{"formula": "Pd13Tl9", "sg": "P-3m1", "case": "neutral Pd vacancy (site 4 of 4), Tl-rich limit, 44-atom supercell", "xc": "HSE06 hybrid DFT", "remark": "doubtful: it includes the strain energy of another functional's geometry", "energy of formation [eV]": 0.09}
{"formula": "TiMo3S5Se3", "sg": "Cm", "case": "neutral Se-on-S antisite defect (site 2 of 5), vs. pure elements, 24 atoms/cell", "xc": "r²SCAN+D3(BJ)-ATM", "energy of formation [eV]": 0.41}
{"formula": "TiNi2Al", "sg": "P6_3/mmc", "case": "neutral Ti vacancy, vs. pure elements, 32 atoms/cell", "xc": "DFT-LDA", "remark": "doubtful: it includes the strain energy of another functional's geometry", "energy of formation [eV]": 4.29}
{"formula": "Ti4AlGeC2", "sg": "P-6m2", "case": "neutral Ge vacancy, vs. pure elements, 32 atoms/cell", "xc": "DFT-LDA", "remark": "doubtful: it includes the strain energy of another functional's geometry", "energy of formation [eV]": 2.67}
{"formula": "In5AlAs6", "sg": "P31m", "case": "neutral As vacancy (site 3 of 3), vs. pure elements, 36 atoms/cell", "xc": "DFT-LDA", "remark": "doubtful: it includes the strain energy of another functional's geometry", "energy of formation [eV]": 2.57}
{"formula": "Ga5AlN2P4", "sg": "Cm", "case": "neutral P-on-Ga antisite defect (site 1 of 5), vs. pure elements, 36 atoms/cell", "xc": "DFT (PBEsol)", "remark": "doubtful: the cell's symmetry or starting geometry may have kept it from a lower structure", "energy of formation [eV]": 2.20}
{"formula": "VMo2TaS8", "sg": "Pmm2", "case": "neutral Mo vacancy (site 1 of 2), vs. pure elements, 24 atoms/cell", "xc": "PET-OMat-S (machine-learned potential)", "remark": "doubtful: it includes the strain energy of another functional's geometry", "energy of formation [eV]": 4.99}
{"formula": "La3Zn2Ga", "sg": "Cmmm", "case": "neutral La vacancy (next to 4 Ga and 4 Zn), 24-atom cell, from the pure elements", "xc": "DFT (PBEsol)", "energy of formation [eV]": 1.58}
{"formula": "I (iodine)", "sg": "C2", "case": "neutral single vacancy (site 3 of 4), vs. pure elements, 24 atoms/cell", "xc": "r2SCAN meta-GGA", "remark": "doubtful: it includes the strain energy of another functional's geometry", "energy of formation [eV]": 0.65}
{"formula": "TaNb3W3Mo", "sg": "R3m", "case": "neutral Nb-on-W antisite (next to 1 Mo, 4 Nb, 3 Ta and 6 W), 32-atom cell, from the pure elements", "xc": "MACE-MPA-0 (machine-learned potential)", "energy of formation [eV]": 0.21}
{"formula": "Ca2Ni4InSb3", "sg": "P-4m2", "case": "neutral Ca vacancy, 30-atom cell, from the pure elements", "xc": "r2SCAN meta-GGA", "energy of formation [eV]": 3.28}
{"formula": "CaLa2SbN", "sg": "P4/mmm", "case": "neutral O at an interstitial site, vs. pure elements, 30 atoms/cell", "xc": "DFT (PBEsol)", "energy of formation [eV]": -3.58}
{"formula": "Y3Sc5N8", "sg": "Pm", "case": "neutral Y-on-Sc antisite defect (site 3 of 5), vs. pure elements, 32 atoms/cell", "xc": "r2SCAN meta-GGA", "energy of formation [eV]": 0.55}
{"formula": "Ca5Ge3", "sg": "I4/mcm", "case": "neutral Ca vacancy (5-fold site), 32-atom cell, Ge-rich", "xc": "PET-OMat-S (machine-learned potential)", "energy of formation [eV]": 1.08}
{"formula": "ScSi2NbO8", "sg": "I-4", "case": "neutral Nb vacancy, vs. pure elements, 48 atoms/cell", "xc": "r²SCAN+D3(BJ)", "energy of formation [eV]": 17.97}
{"formula": "ThZrTiO6", "sg": "Cm", "case": "neutral Ti-on-Th antisite defect, vs. pure elements, 36 atoms/cell", "xc": "OFR2", "remark": "doubtful: it includes the strain energy of another functional's geometry", "energy of formation [eV]": 4.11}
{"formula": "PbSn2ZnS4", "sg": "Cm", "case": "neutral Sn vacancy (3-fold site), vs. pure elements, 32 atoms/cell", "xc": "DFT (PBEsol)", "energy of formation [eV]": 1.79}
{"formula": "GaAl5P6", "sg": "P31m", "case": "neutral P vacancy (site 1 of 3), vs. pure elements, 36 atoms/cell", "xc": "SCAN", "remark": "doubtful: it includes the strain energy of another functional's geometry", "energy of formation [eV]": 4.30}
{"formula": "SnSi5C2Ge4", "sg": "P1", "case": "neutral Si vacancy (site 4 of 5), 24-atom cell, from the pure elements", "xc": "AM05", "remark": "doubtful: it includes the strain energy of another functional's geometry", "energy of formation [eV]": -0.48}
{"formula": "Si3Ge2Sn", "sg": "Pm", "case": "neutral Ge vacancy (next to 1 Si and 3 Sn), vs. pure elements, 24 atoms/cell", "xc": "PET-OMAD-S (machine-learned potential)", "energy of formation [eV]": 1.19}
{"formula": "Hf2InTe4", "sg": "P2/m", "case": "neutral Te vacancy (5-fold site), 28-atom cell, from the pure elements", "xc": "HSE06 hybrid DFT", "remark": "doubtful: it includes the strain energy of another functional's geometry", "energy of formation [eV]": 2.29}
{"formula": "Sc5CuS8", "sg": "F-43m", "case": "neutral Cu-on-S antisite (next to 4 Sc), 28-atom cell, from the pure elements", "xc": "HSE06 hybrid DFT", "remark": "doubtful: it includes the strain energy of another functional's geometry", "energy of formation [eV]": 5.69}
{"formula": "NiAuIn4", "sg": "P4/mmm", "case": "neutral Au vacancy, vs. pure elements, 24 atoms/cell", "xc": "r2SCAN meta-GGA", "energy of formation [eV]": 1.34}
{"formula": "Fe11Co5", "sg": "P4/mmm", "case": "neutral Co vacancy (site 2 of 3), Fe-rich limit, 32-atom supercell", "xc": "r2SCAN meta-GGA", "energy of formation [eV]": 1.94}
{"formula": "ScNi4Cu", "sg": "F-43m", "case": "neutral Cu-on-Sc antisite, 24-atom cell, from the pure elements", "xc": "OFR2", "energy of formation [eV]": 3.17}
{"formula": "TiSnTaS6", "sg": "Cm", "case": "neutral native Sn interstitial, vs. pure elements, 27 atoms/cell", "xc": "r2SCAN meta-GGA", "remark": "doubtful: it includes the strain energy of another functional's geometry", "energy of formation [eV]": 1.30}
{"formula": "Ca3Sc2HfAs6", "sg": "C2/m", "case": "neutral As vacancy (site 2 of 2), 36-atom cell, from the pure elements", "xc": "PET-MAD-S 1.6 (machine-learned potential)", "energy of formation [eV]": 0.82}
{"formula": "Ga2AlN3", "sg": "Pm", "case": "neutral Ga vacancy (site 4 of 4), vs. pure elements, 48 atoms/cell", "xc": "DFT-LDA", "remark": "doubtful: it includes the strain energy of another functional's geometry", "energy of formation [eV]": 7.80}
{"formula": "CuAl7", "sg": "Fm-3m", "case": "neutral Al vacancy (next to 10 Al and 2 Cu), 64-atom cell, Al-rich", "xc": "r2SCAN meta-GGA", "energy of formation [eV]": 0.90}
{"formula": "La2Ir5B4", "sg": "Fmmm", "case": "neutral Ir vacancy (site 1 of 3), vs. pure elements, 33 atoms/cell", "xc": "HSE06 hybrid DFT", "remark": "doubtful: it includes the strain energy of another functional's geometry", "energy of formation [eV]": 4.23}
{"formula": "Ti6Sn2O", "sg": "Fm-3m", "case": "neutral Sn vacancy, 36-atom cell, from the pure elements", "xc": "HSE06 hybrid DFT", "remark": "doubtful: it includes the strain energy of another functional's geometry", "energy of formation [eV]": 2.73}
{"formula": "Ba3Au2Zn2As4", "sg": "P-3m1", "case": "neutral As vacancy (3-fold site), 33-atom cell, from the pure elements", "xc": "AM05", "remark": "doubtful: it includes the strain energy of another functional's geometry", "energy of formation [eV]": 2.94}